First-principles data

* Sn₂Ca₆NF [Fm-3m, cubic], conduction-band electrons: r2SCAN with spin–orbit coupling (remark: The undoped crystal's own electrons and holes change the coefficient by 10 μV/K or more up to 10¹⁸ per cm³ at 600 K and up to 10¹⁹ at 900 K, and the second set's often at heavier doping and lower temperature too. Those values hang on the gap, and on giving electrons and holes the same relaxation time. r2SCAN usually makes a gap too narrow. HSE06 gives these bands a gap of 0.51 eV) thermoelectric power at 300 K and a carrier density of 1e+18 cm⁻³ -335 μV K⁻¹, thermoelectric power at 300 K and a carrier density of 1e+19 cm⁻³ -159 μV K⁻¹, thermoelectric power at 300 K and a carrier density of 1e+20 cm⁻³ -56 μV K⁻¹